r²SCAN run on monoclinic β polymorph of Ga2O3 (C2/m) with Ga-site Nb doping (site fraction 8.33%, dopant density 3.2×10²¹/cm³), periodic array of neutral dopants, site beside 6 O, at the undoped r2SCAN lattice, a competing form, moved to the site beside 4 O, site symmetry m (remark: not checked against measurements) finished: energy relative to the preferred form with site symmetry m = 0.95 eV, interatomic distance from Nb averaged over its first nearest neighbors (1NN) = 1.966 Å, shortest nearest-neighbour bond length at the niobium atom = 1.881 Å, longest first-neighbour distance around the niobium atom = 2.026 Å, Nb displacement from the substitutional site = 0.27 Å, magnetic moment per dopant atom = 1.63 μ_B
r²SCAN run on β-Ga2O3 (C2/m) with Al on 4.17% of the Ga sites (1.6×10²¹ cm⁻³), periodic array of neutral dopants, site beside 6 O, at the undoped r2SCAN lattice, a competing form, moved to the site beside 4 O, site symmetry m (remark: not checked against measurements) finished: energy relative to the preferred form with site symmetry m = 0.06 eV, interatomic distance from Al averaged over its first nearest neighbors (1NN) = 1.777 Å, shortest nearest-neighbour bond length at the aluminum atom = 1.768 Å, longest first-neighbour distance around the aluminum atom = 1.802 Å, Al displacement from the substitutional site = 0.01 Å
r²SCAN run on R3m InGaZnO4 with 11.1% of the In atoms replaced by Hf (1.4×10²¹ cm⁻³), crystal with Ga and Zn in separate layers, periodic array of neutral dopants, at the undoped r2SCAN lattice, a competing form, site symmetry m (remark: not checked against measurements) finished: energy relative to the preferred form with site symmetry m = 0.00 eV, interatomic distance from Hf averaged over its first nearest neighbors (1NN) = 2.103 Å, shortest nearest-neighbour bond length at the hafnium atom = 2.098 Å, longest first-neighbour distance around the hafnium atom = 2.108 Å, Hf displacement from the substitutional site = 0.08 Å
r²SCAN run on R3m InGaZnO4 with 11.1% of the In atoms replaced by W (1.4×10²¹ cm⁻³), crystal with Ga and Zn in separate layers, periodic array of neutral dopants, at the undoped r2SCAN lattice, a competing form, site symmetry m (remark: not checked against measurements) finished: energy relative to the preferred form with site symmetry m = 0.95 eV, interatomic distance from W averaged over its first nearest neighbors (1NN) = 2.035 Å, shortest nearest-neighbour bond length at the tungsten atom = 2.017 Å, longest first-neighbour distance around the tungsten atom = 2.059 Å, W displacement from the substitutional site = 0.02 Å
r²SCAN run on Si3Ge (P-4m2) doped with nitrogen to 7.5×10²⁰ cm⁻³ (2.08% of the silicon sites), ordered alloy, periodic array of neutral dopants, site beside 4 Si, at the undoped r2SCAN lattice, second-lowest competing form, moved to the site beside 2 Si and 2 Ge, site symmetry mm2 (remark: not checked against measurements) finished: energy relative to the preferred form with site symmetry m = 0.37 eV, interatomic distance from N averaged over its first nearest neighbors (1NN) = 2.094 Å, shortest nearest-neighbour bond length at the nitrogen atom = 1.938 Å, longest first-neighbour distance around the nitrogen atom = 2.250 Å, N displacement from the substitutional site = 0.11 Å
r²SCAN run on SnO2 (P42/mnm) with Br on 2.08% of the O sites (1.1×10²¹ cm⁻³), periodic array of neutral dopants, at the undoped r2SCAN lattice, a competing form, site symmetry mm2 (remark: not checked against measurements) finished: energy relative to the preferred form with site symmetry m = 0.05 eV, interatomic distance from Br averaged over its first nearest neighbors (1NN) = 2.438 Å, shortest nearest-neighbour bond length at the bromine atom = 2.392 Å, longest first-neighbour distance around the bromine atom = 2.461 Å, Br displacement from the substitutional site = 0.09 Å
r²SCAN run on 4H-SiC (P63mc) with Te on 2.78% of the Si sites (1.3×10²¹ cm⁻³), periodic array of neutral dopants, site beside 4 C (quasi-cubic), at the undoped r2SCAN lattice, second-lowest competing form, moved to the site beside 4 C (hexagonal), site symmetry m (remark: not checked against measurements) finished: energy relative to the preferred form with site symmetry m = 0.12 eV, interatomic distance from Te averaged over its first nearest neighbors (1NN) = 2.128 Å, shortest nearest-neighbour bond length at the tellurium atom = 2.077 Å, longest first-neighbour distance around the tellurium atom = 2.262 Å, Te displacement from the substitutional site = 0.39 Å
r²SCAN run on monoclinic β polymorph of Ga2O3 (C2/m) with Ga-site Tl doping (site fraction 8.33%, dopant density 3.2×10²¹/cm³), periodic array of neutral dopants, site beside 6 O, at the undoped r2SCAN lattice, a competing form, moved to the site beside 4 O, site symmetry m (remark: not checked against measurements) finished: energy relative to the preferred form with site symmetry m = 0.46 eV, interatomic distance from Tl averaged over its first nearest neighbors (1NN) = 2.056 Å, shortest nearest-neighbour bond length at the thallium atom = 2.027 Å, longest first-neighbour distance around the thallium atom = 2.077 Å, Tl displacement from the substitutional site = 0.06 Å
r²SCAN run on Ge-substituted beta-Ga2O3 (C2/m, Ga-site fraction 1.67%, dopant concentration 6.3×10²⁰ cm⁻³), periodic array of neutral dopants, site beside 4 O, at the undoped r2SCAN lattice, a competing form, moved to the site beside 6 O, site symmetry m (remark: not checked against measurements) finished: energy relative to the preferred form with site symmetry m = 0.11 eV, interatomic distance from Ge averaged over its first nearest neighbors (1NN) = 1.925 Å, shortest nearest-neighbour bond length at the germanium atom = 1.881 Å, longest first-neighbour distance around the germanium atom = 1.984 Å, Ge displacement from the substitutional site = 0.03 Å
r²SCAN run on monoclinic β polymorph of Ga2O3 (C2/m) with O-site F doping (site fraction 2.78%, dopant density 1.6×10²¹/cm³), periodic array of neutral dopants, site beside 3 Ga (1 of them tetrahedral), at the undoped r2SCAN lattice, lowest competing form, moved to the site beside 4 Ga, site symmetry m (remark: not checked against measurements) finished: energy relative to the preferred form with site symmetry m = 0.22 eV, interatomic distance from F averaged over its first nearest neighbors (1NN) = 2.177 Å, shortest nearest-neighbour bond length at the fluorine atom = 1.945 Å, longest first-neighbour distance around the fluorine atom = 2.286 Å, F displacement from the substitutional site = 0.16 Å
r²SCAN run on R3m InGaZnO4 with 2.78% of the O atoms replaced by F (1.4×10²¹ cm⁻³), crystal with Ga and Zn in separate layers, periodic array of neutral dopants, site beside 1 Ga and 3 Zn, at the undoped r2SCAN lattice, lowest competing form, moved to the site beside 1 Ga and 3 In, site symmetry m (remark: not checked against measurements) finished: energy relative to the preferred form with site symmetry m = 0.15 eV, interatomic distance from F averaged over its first nearest neighbors (1NN) = 2.265 Å, shortest nearest-neighbour bond length at the fluorine atom = 2.171 Å, longest first-neighbour distance around the fluorine atom = 2.307 Å, F displacement from the substitutional site = 0.01 Å
r²SCAN run on 4H-SiC (P63mc) doped with nitrogen to 3.0×10²¹ cm⁻³ (6.25% of the silicon sites), periodic array of neutral dopants, site beside 4 C (quasi-cubic), at the undoped r2SCAN lattice, lowest competing form, moved to the site beside 4 C (hexagonal), site symmetry m (remark: not checked against measurements) finished: energy relative to the preferred form with site symmetry m = 0.13 eV, interatomic distance from N averaged over its first nearest neighbors (1NN) = 1.818 Å, shortest nearest-neighbour bond length at the nitrogen atom = 1.592 Å, longest first-neighbour distance around the nitrogen atom = 2.461 Å, N displacement from the substitutional site = 0.29 Å, magnetic moment per dopant atom = 0.91 μ_B
r²SCAN run on Nb-doped ZnO (P63mc, 2.08% of Zn sites substituted, 8.8×10²⁰ cm⁻³), periodic array of neutral dopants, at the undoped r2SCAN lattice, a competing form, site symmetry 3m (remark: not checked against measurements) finished: energy relative to the preferred form with site symmetry m = 0.07 eV, interatomic distance from Nb averaged over its first nearest neighbors (1NN) = 2.001 Å, shortest nearest-neighbour bond length at the niobium atom = 1.979 Å, longest first-neighbour distance around the niobium atom = 2.065 Å, Nb displacement from the substitutional site = 0.25 Å, magnetic moment per dopant atom = 1.45 μ_B